First-principles data

- Ba5Bi6O18 (C2/c): r2SCAN, from the optical spectrum free-carrier plasma energy 3.17 eV
- Sr3NbO5 (P4/mmm): r2SCAN+rVV10 (remark: the magnetic order is undecided) largest atom-resolved magnetic moment 0.31 Bohr magnetons, magnetic polarization J 0.00 T, absolute spin polarisation at the Fermi level 0.00 %, ferromagnetic stabilization energy relative to the lowest competing magnetic order -1 meV per magnetic atom
- MgSc5O8 (F-43m): phonons alone in r2SCAN, at 300 K electron λ_mfp(300 K) 6.2 nm
- strontium metaborate (Pccn): G0W0 with spin-orbit coupling calculated energy gap 8.67 eV
- MgCd2ZnAs4 (P21), (001) surface: r2SCAN ionization energy 4.74 eV
- Gd2Fe3Ni7(10-1) surface (C2/m): r2SCAN γ_surf 1.92 J/m2
- Zn3BeS4 (R3m): Boltzmann equation in r2SCAN coherence fraction κC/(κP + κC) at 300 K from r2SCAN BTE calculations 1.81 %, max/min LTC anisotropy at 300 K (DFT-r2SCAN + BTE) 1.14, lattice contribution to the thermal conductivity along the least conducting axis at 300 K, calculated by solving the BTE with the r²SCAN functional 16.86 W/(m·K), mean relative phonon linewidth at 300 K (BTE, r2SCAN) 1.16 %, average lattice thermal conductivity at 300 K (r2SCAN) 18.5 W/(m·K)
- vanadium dioxide fluoride (Cmcm), temperature: 300: Boltzmann equation in PET-MAD, on a structure that the potential relaxed and DFT didn't Λ50 at 300 K (phonon BTE, MLIP) 2.9 nm